r2SCAN + Boltzmann transport with a constant mean free path run on IrTaSi in Pnma, r2SCAN-relaxed structure, b < a < c (remark: not checked against measurements) finished: three-axis average of the transverse orbital MR at a field-mean free path product of 100 T nm = 1.9 %, three-axis average of the transverse orbital MR at a field-mean free path product of 1000 T nm = 70 %, longitudinal orbital MR (three-axis average, field × mean free path = 100 T nm) = 0.87 %, longitudinal orbital MR (three-axis average, field × mean free path = 1000 T nm) = 20 %
PBEsol + Boltzmann transport with a constant mean free path run on WYC₂ in Pnma, r2SCAN-relaxed structure, b < a < c (remark: not checked against measurements) finished: three-axis average of the transverse orbital MR at a field-mean free path product of 100 T nm = 2.3 %, three-axis average of the transverse orbital MR at a field-mean free path product of 1000 T nm = 62 %, longitudinal orbital MR (three-axis average, field × mean free path = 100 T nm) = 0.93 %, longitudinal orbital MR (three-axis average, field × mean free path = 1000 T nm) = 20 %
r2SCAN + Boltzmann transport with a constant mean free path run on NiP in Pbca, DFT-r2SCAN optimised structure, a_0 < c_0 < b_0 (remark: not checked against measurements) finished: three-axis average of the transverse orbital MR at a field-mean free path product of 100 T nm = 1.5 %, three-axis average of the transverse orbital MR at a field-mean free path product of 1000 T nm = 65 %, longitudinal orbital MR (three-axis average, field × mean free path = 100 T nm) = 0.46 %, longitudinal orbital MR (three-axis average, field × mean free path = 1000 T nm) = 9.7 %
LAK + Boltzmann transport with a constant mean free path run on MnP-type MoAs, r2SCAN-relaxed structure, b < a < c (remark: not checked against measurements) finished: three-axis average of the transverse orbital MR at a field-mean free path product of 100 T nm = 1.2 %, three-axis average of the transverse orbital MR at a field-mean free path product of 1000 T nm = 29 %, longitudinal orbital MR (three-axis average, field × mean free path = 100 T nm) = 0.59 %, longitudinal orbital MR (three-axis average, field × mean free path = 1000 T nm) = 8.9 %
PBEsol + Boltzmann transport with a constant mean free path run on Al₃Pt₂ in P3̄m1, at the r2SCAN equilibrium geometry (remark: not checked against measurements) finished: three-axis average of the transverse orbital MR at a field-mean free path product of 100 T nm = 0.57 %, three-axis average of the transverse orbital MR at a field-mean free path product of 1000 T nm = 18 %, longitudinal orbital MR (three-axis average, field × mean free path = 100 T nm) = 0.24 %, longitudinal orbital MR (three-axis average, field × mean free path = 1000 T nm) = 6.1 %
r2SCAN with spin–orbit coupling + Boltzmann transport with a constant mean free path run on Au2Ga in Cmc21, r2SCAN structure, axes a < c < b (remark: not checked against measurements) finished: three-axis average of the transverse orbital MR at a field-mean free path product of 100 T nm = 3.9 %, three-axis average of the transverse orbital MR at a field-mean free path product of 1000 T nm = 96 %, longitudinal orbital MR (three-axis average, field × mean free path = 100 T nm) = 1.9 %, longitudinal orbital MR (three-axis average, field × mean free path = 1000 T nm) = 32 %
LAK + Boltzmann transport with a constant mean free path run on Au₂Ca in Imma, structure optimized with r2SCAN, axes chosen so that c > b > a (remark: not checked against measurements) finished: three-axis average of the transverse orbital MR at a field-mean free path product of 100 T nm = 2.5 %, three-axis average of the transverse orbital MR at a field-mean free path product of 1000 T nm = 48 %, longitudinal orbital MR (three-axis average, field × mean free path = 100 T nm) = 1.3 %, longitudinal orbital MR (three-axis average, field × mean free path = 1000 T nm) = 20 %
PBEsol + Boltzmann transport with a constant mean free path run on Ga₁₂NiLu₄ in Im3̄m, at the r2SCAN equilibrium geometry (remark: not checked against measurements) finished: three-axis average of the transverse orbital MR at a field-mean free path product of 100 T nm = 12 %, three-axis average of the transverse orbital MR at a field-mean free path product of 1000 T nm = 270 %, longitudinal orbital MR (three-axis average, field × mean free path = 100 T nm) = 7.3 %, longitudinal orbital MR (three-axis average, field × mean free path = 1000 T nm) = 54 %
r2SCAN + Boltzmann transport with a constant mean free path run on AgSbTe₂ in R3̄m, at the r2SCAN equilibrium geometry (remark: not checked against measurements; without dispersion, so weakly bound layers or chains may lie too far apart; the lattice has imaginary phonons at 295 K in one or more functionals) finished: three-axis average of the transverse orbital MR at a field-mean free path product of 100 T nm = 4.0 %, three-axis average of the transverse orbital MR at a field-mean free path product of 1000 T nm = 200 %, longitudinal orbital MR (three-axis average, field × mean free path = 100 T nm) = 1.9 %, longitudinal orbital MR (three-axis average, field × mean free path = 1000 T nm) = 42 %
r2SCAN with spin–orbit coupling + Boltzmann transport with a constant mean free path run on Heusler GaTiNi₂ in Fm3̄m, at the r2SCAN equilibrium geometry (remark: not checked against measurements; the lattice has imaginary phonons at 295 K in one or more functionals) finished: three-axis average of the transverse orbital MR at a field-mean free path product of 100 T nm = 1.2 %, three-axis average of the transverse orbital MR at a field-mean free path product of 1000 T nm = 35 %, longitudinal orbital MR (three-axis average, field × mean free path = 100 T nm) = 0.76 %, longitudinal orbital MR (three-axis average, field × mean free path = 1000 T nm) = 13 %
LAK + Boltzmann transport with a constant mean free path run on Sn₂Li₇ in Cmmm, relaxed using the r2SCAN functional, c the shortest axis and b the longest (remark: not checked against measurements) finished: three-axis average of the transverse orbital MR at a field-mean free path product of 100 T nm = 2.1 %, three-axis average of the transverse orbital MR at a field-mean free path product of 1000 T nm = 58 %, longitudinal orbital MR (three-axis average, field × mean free path = 100 T nm) = 0.66 %, longitudinal orbital MR (three-axis average, field × mean free path = 1000 T nm) = 19 %
HSE06 + Boltzmann transport with a constant mean free path run on TlPdLa in P6̄2m, at the r2SCAN equilibrium geometry (remark: not checked against measurements) finished: three-axis average of the transverse orbital MR at a field-mean free path product of 100 T nm = 2.3 %, three-axis average of the transverse orbital MR at a field-mean free path product of 1000 T nm = 52 %, longitudinal orbital MR (three-axis average, field × mean free path = 100 T nm) = 1.1 %, longitudinal orbital MR (three-axis average, field × mean free path = 1000 T nm) = 21 %
PBEsol + Boltzmann transport with a constant mean free path run on AlTi₂N in P6₃/mmc, at the r2SCAN equilibrium geometry (remark: not checked against measurements) finished: three-axis average of the transverse orbital MR at a field-mean free path product of 100 T nm = 1.2 %, three-axis average of the transverse orbital MR at a field-mean free path product of 1000 T nm = 36 %, longitudinal orbital MR (three-axis average, field × mean free path = 100 T nm) = 0.48 %, longitudinal orbital MR (three-axis average, field × mean free path = 1000 T nm) = 12 %
r2SCAN + Boltzmann transport with a constant mean free path run on KAu4In2 in I4/mcm, r2SCAN structure (remark: not checked against measurements) finished: three-axis average of the transverse orbital MR at a field-mean free path product of 100 T nm = 7.9 %, three-axis average of the transverse orbital MR at a field-mean free path product of 1000 T nm = 120 %, longitudinal orbital MR (three-axis average, field × mean free path = 100 T nm) = 4.6 %, longitudinal orbital MR (three-axis average, field × mean free path = 1000 T nm) = 50 %
r2SCAN with spin–orbit coupling + Boltzmann transport with a constant mean free path run on Sn₅Na in P4̄2₁m, at the r2SCAN equilibrium geometry (remark: not checked against measurements) finished: three-axis average of the transverse orbital MR at a field-mean free path product of 100 T nm = 3.4 %, three-axis average of the transverse orbital MR at a field-mean free path product of 1000 T nm = 130 %, longitudinal orbital MR (three-axis average, field × mean free path = 100 T nm) = 0.97 %, longitudinal orbital MR (three-axis average, field × mean free path = 1000 T nm) = 13 %
r2SCAN + Boltzmann transport with a constant mean free path run on Co₂ScSi₂ in I4/mmm, at the r2SCAN equilibrium geometry (remark: not checked against measurements) finished: three-axis average of the transverse orbital MR at a field-mean free path product of 100 T nm = 0.36 %, three-axis average of the transverse orbital MR at a field-mean free path product of 1000 T nm = 14 %, longitudinal orbital MR (three-axis average, field × mean free path = 100 T nm) = 0.16 %, longitudinal orbital MR (three-axis average, field × mean free path = 1000 T nm) = 9.0 %